Simulation summary

compound; symmetry; system; method; frequency below which phonons contribute 50% of κ_L in 100 nm grains [cm^-1]; frequency below which phonons contribute 90% of κ_L in 100 nm grains [cm^-1]
AgTa₃O₈; Ibam, orthorhombic; at T = 300 K; DFT-r2SCAN; 120; 586
ZnGaAlSe₄; I4̄, tetragonal; at T = 600 K; DFT-r2SCAN; 51; 97
luzonite-type In₀.₂₅Ga₀.₇₅N; -; at T = 600 K; DFT-r2SCAN; 147; 236
MgSn₂O₅; Cmcm, orthorhombic; at T = 300 K; DFT-r2SCAN; 89; 274